Calculated properties

dry ice (CO2), at a pressure of 4 GPa / DFT-LDA / CBM effective mass: 1.30 m_e